{"formula": "AgCuAl2S4", "sg": "I-42m", "xc": "r²SCAN", "remark": "signs depend on the cell's orientation", "piezoelectric stress coefficient (e14) [C/m²]": -0.10, "piezoelectric stress coefficient (e36) [C/m²]": -0.16}